Si dangling bond (backed by three N) after Br addition, near the SiO2/Si3N4 interface, 6.8 Å into the amorphous Si3N4 from interface 1 by TASK (remark: one site in one model; a metastable level in HSE06; the glass itself may hold the carrier; a lower structure may be missing; the passivant doesn't stay bonded at the defect; the defect moves or rebonds away from this site; a nearby site is lower; a lower state of another sort isn't counted; its rebonding leaves an atom further out short of a bond; the same calculation in HSE06 missed its lab check) => transition level above valence band of amorphous Si3N4 (+2/+1) 0.64 eV
H_i near the a-Al2O3/a-Si3N4 interface, 1.1 Å into the amorphous Si3N4 from interface 2, bonded to 1 O at charge +1, bonded to 1 Al + 1 Si at charge -1 by DFT-HSE06 (remark: one site in one model; its depth differs with its charge; this method missed its lab check) => transition level above valence band of amorphous Si3N4 (+1/-1) 1.75 eV, transition level below conduction band of amorphous Si3N4 (+1/-1) 2.70 eV, transition level above valence band of amorphous Al2O3 (+1/-1) 3.89 eV, transition level below conduction band of amorphous Al2O3 (+1/-1) 1.55 eV